Simulation summary

- monoclinic In8Te3Se3S2 (No. 6), neutral sulfur-on-indium antisite (S_In) (site 8 of 8), 32-atom supercell, elemental reference states: BEEF-vdW (remark: doubtful: it includes the strain energy of another functional's geometry) defect formation enthalpy ΔH_f 1.53 eV
- tetragonal Au4Cu (No. 139), neutral gold-on-copper antisite (Au_Cu), 25-atom simulation cell, Au-rich chemical potentials: r2SCAN meta-GGA defect formation enthalpy ΔH_f 0.20 eV
- tetragonal Sr2SnSb2(1 0 0) (No. 127), 8.2 Å thick film: r2SCAN+SOC surface energy 0.49 J/m²
- orthorhombic Cs2ZnSi (No. 63), neutral cesium vacancy (V_Cs), 32-atom simulation cell: r2SCAN+D4 (remark: doubtful: the moment doesn't fit the electron count, so bands are partly filled on this k-mesh) calculated largest gap near E_F 0.742 eV, calculated HOMO-LUMO energy gap ΔE_HL 0.000 eV